DFT results

Task: estimate the DFT-r2SCAN result for WSi2 on top of Si(100), with interfacial Y.
Answer: specific interface energy γ_i 1.41 J m-2

Q: What does DFT-r2SCAN give for NiGa on top of InAlP2(001)?
A: The specific interface energy γ_i is 0.70 J m-2.

Task: estimate the DFT-r2SCAN result for Ni2B on top of AlSb(001).
Answer: specific interface energy γ_i 0.81 J m-2

Task: estimate the DFT-r2SCAN result for HfC on top of AlGaAs2(001).
Answer: specific interface energy γ_i 0.74 J m-2

Q: What does DFT-r2SCAN give for Ni2B on top of Si(100)?
A: The specific interface energy γ_i is 0.53 J m-2.

Q: What does DFT-r2SCAN give for Os on top of diamond(100)?
A: The specific interface energy γ_i is 4.46 J m-2.

Task: estimate the DFT-r2SCAN result for Ti2AlN on top of InP(100).
Answer: specific interface energy γ_i -0.84 J m-2

Q: What does DFT-r2SCAN give for Sc3In on ZnO(0001)?
A: The specific interface energy γ_i is -7.57 J m-2.

Task: estimate the DFT-r2SCAN result for PtCoO2 on Si(110).
Answer: specific interface energy γ_i -5.49 J m-2

Q: What does DFT-r2SCAN give for PdCu3 on top of diamond(100)?
A: The specific interface energy γ_i is 4.37 J m-2.

Task: estimate the DFT-r2SCAN result for V3Si on top of 6H-SiC(000-1).
Answer: specific interface energy γ_i 1.96 J m-2

Q: What does DFT-r2SCAN give for ErPt2 on top of Si(100)?
A: The specific interface energy γ_i is -0.04 J m-2.

Task: estimate the DFT-r2SCAN result for WB on top of AlN(10-10).
Answer: specific interface energy γ_i 2.57 J m-2

Q: What does DFT-r2SCAN give for WSi2 on top of Si(100), with interfacial Ag?
A: The specific interface energy γ_i is 1.76 J m-2.

Q: What does DFT-r2SCAN give for ScH2 on top of GaN(0001)?
A: The specific interface energy γ_i is 0.41 J m-2.

Q: What does DFT-r2SCAN give for Pd3B on top of AlGaAs2(001)?
A: The specific interface energy γ_i is 0.45 J m-2.

Q: What does DFT-r2SCAN give for ScAg4 on top of 6H-SiC(000-1)?
A: The specific interface energy γ_i is 1.35 J m-2.

Task: estimate the DFT-r2SCAN result for Sc5Si3 on GaP(110).
Answer: specific interface energy γ_i -0.63 J m-2

Q: What does DFT-r2SCAN give for Ir2P on top of AlN(10-10)?
A: The specific interface energy γ_i is 1.62 J m-2.

Task: estimate the DFT-r2SCAN result for PdCoO2 on top of 4H-SiC(000-1).
Answer: specific interface energy γ_i -4.16 J m-2

Task: estimate the DFT-r2SCAN result for PdCu3 on top of AlN(000-1).
Answer: specific interface energy γ_i 1.89 J m-2

Q: What does DFT-r2SCAN give for HfGa2 on top of GaN(0001)?
A: The specific interface energy γ_i is 0.88 J m-2.

Task: estimate the DFT-r2SCAN result for Ta2Si on top of AlGaN2(000-1).
Answer: specific interface energy γ_i 1.60 J m-2

Task: estimate the DFT-r2SCAN result for VNi2 on β-Ga2O3(100).
Answer: specific interface energy γ_i 1.38 J m-2

Task: estimate the DFT-r2SCAN result for IrSn on top of AlGaSb2(001).
Answer: specific interface energy γ_i 0.49 J m-2

Q: What does DFT-r2SCAN give for Zr5Si3 on Si(001), with segregated Ba?
A: The specific interface energy γ_i is 0.78 J m-2.

Task: estimate the DFT-r2SCAN result for CuGa2 on top of BeTe(001).
Answer: specific interface energy γ_i 0.63 J m-2

Q: What does DFT-r2SCAN give for Mg on AlN(0001)?
A: The specific interface energy γ_i is 1.42 J m-2.

Task: estimate the DFT-r2SCAN result for ScGa3 on GaN(000-1).
Answer: specific interface energy γ_i 0.42 J m-2

Task: estimate the DFT-r2SCAN result for Zr on 6H-SiC(0001).
Answer: specific interface energy γ_i -0.33 J m-2

Q: What does DFT-r2SCAN give for Re2P on 3C-SiC(001)?
A: The specific interface energy γ_i is 2.25 J m-2.

Task: estimate the DFT-r2SCAN result for ZrNi3 on top of ZnO(0001).
Answer: specific interface energy γ_i -1.49 J m-2